Q: What does rev-vdW-DF2 give for CH3CHOH adsorbed on CH2CHCH2-precovered Mo(110) with 2.7 CH2CHCH2 per nm² (slab area 1.12 × 10⁻¹⁴ cm² per cell)?
A: The shortest bond from adsorbate C to surface Mo is 2.27 Å, the shortest bond from adsorbate H to surface Mo is 2.12 Å, the shortest bond from adsorbate O to surface Mo is 2.22 Å, the longest C-H bond length within the adsorbate is 1.15 Å, the C-C bond length within the adsorbate is 1.53 Å and the C-O bond length within the adsorbate is 1.50 Å.